First-principles data

crystal, system, theory, remark, electron affinity (EA) [eV]
tungsten(IV) telluride, two-dimensional crystal, DFT-HSE06, "doubtful: the step to a band edge, which was taken from another method's bands, may not hold here", 3.4
ordered In0.5Ga0.5S, two-dimensional crystal, DFT-HSE06, doubtful, 3.8
CaCl2, "sheet, two layers, turned 180°, Cl over Cl", PBE+D3(BJ), -, 2.5
ScSbSe2Te, sheet, DFT (LDA), doubtful, 4.3
molybdenum(IV) selenide, "two-dimensional crystal, 180°-twisted bilayer, Se-on-Se stacking", DFT (LDA), -, 4.1
InScSTe2, sheet, DFT-PBE, doubtful, 4.6
Sc2SeTe2, "sheet, two layers, parallel, Te over Te", DFT (LDA), doubtful, 5.3
tungsten(IV) sulfide, "two-dimensional crystal, parallel-stacked bilayer, S on top of W", r2SCAN+rVV10, doubtful, 4.0
molybdenum(IV) telluride, "two-dimensional crystal, double layer, 180° relative rotation, Te facing a hollow of the other layer", DFT-r2SCAN, -, 3.9
diindium trisulfide, "two-dimensional crystal, two stacked monolayers, same orientation, sulfur above deeper-lying sulfur", PBE+D3(BJ), -, 5.8
SnS2, "sheet, two layers, turned 180°, S over S", r2SCAN+D3(BJ), -, 5.2
Bi2Se2Te, "two-dimensional crystal, 180°-twisted bilayer, Se-on-Se stacking", DFT (LDA), -, 5.1
VPO3, "two-dimensional crystal, two stacked monolayers, same orientation, oxygen above deeper-lying oxygen", DFT-HSE06, "doubtful: the cells may be in different spin or electronic states, so their differences needn't come from the stated change", 3.2
gallium monoselenide, two-dimensional crystal, DFT (LDA), -, 4.2
plumbous iodide, two-dimensional crystal, revPBE+D3, -, 3.7
MoSSe, "two-dimensional crystal, bilayer, parallel stacking, Se above a hollow site", DFT-PBE, doubtful, 4.9
ordered In0.5Ga0.5Se0.5Te0.5, "two-dimensional crystal, parallel-stacked bilayer, Se on top of Te", PBE+D4, doubtful, 3.7
InSbSe2Te, "sheet, two layers, parallel, Te over Se", PBE+D3(BJ), doubtful, 5.6
ScBiSe2Te, "sheet, two layers, turned 180°, Te over a deeper Se", PBE+D3(BJ), doubtful, 3.9
BiSbTe3, "two-dimensional crystal, 180°-twisted bilayer, Te-on-Te stacking", PBE+D3(BJ), doubtful, 4.3
PtSSe, "two-dimensional crystal, parallel bilayer, S-on-S stacking", DFT-HSE06, doubtful, 4.1
SbBiSeTe2, "two-dimensional crystal, 180°-twisted bilayer, Te-on-Te stacking", PBE+D3, -, 4.5
BiSbSTe2, "two-dimensional crystal, parallel-stacked bilayer, Te on top of Sb", DFT-HSE06, doubtful, 5.5
SnSSe, "two-dimensional crystal, parallel-stacked bilayer, Se on top of S", PBE0@PBE, doubtful, 5.2